Calculated properties

Compound	Case	Functional	Remark	Transition-state energy (relative to the free gas and the empty glass) [eV]	Activation barrier (from the molecule's lowest state beside the bond) [eV]
densified glassy SiO2	reaction Si-O + H2 → Si-H + H-O of one molecule with one Si-O bond, mean over 3 typical bonds	rev-vdW-DF2 on r²SCAN+rVV10 geometries	barely checked against measurements; the glass is a bond-switching model; probably about 0.2 eV too low, to judge by coupled cluster on molecules; at some sites a higher saddle may lie on the way	2.67	2.49